{"compound": "α-cristobalite SiO2(101) with 4.9 single Si-OH groups per nm²", "system": "reaction O-InEt2* + O3 → O-InEt(OOOEt)* (oxidant's insertion; following O-H* + InEt3 → O-InEt2* + C2H6; the grafted In is bonded to one O and one OH of the surface), 1.63 nm² slab cell", "method": "r2SCAN+rVV10", "remark": "not checked against measurements; an electron probably moves on adsorption; its electronic state is in doubt; one determinant describes ozone poorly; the surface has already gained unpaired spins", "energy barrier measured from the adsorbed state [eV]": 0.16}